{"formula": "NaIrPb2O6", "sg": "R3", "case": "In incorporated on the Pb sublattice (In_Pb) (site 1 of 2), 1 in 6", "xc": "r²SCAN", "lattice constant a [Å]": 5.596, "unit-cell parameter c [Å]": 14.86, "average bond length at the dopant site (6 nearest neighbors) [Å]": 2.225, "volume change per atom [%]": -1.186}
{"formula": "YCo2Ga2", "sg": "Cmme", "xc": "r²SCAN", "lattice constant a [Å]": 5.747, "lattice constant b [Å]": 5.752, "unit-cell parameter c [Å]": 9.546}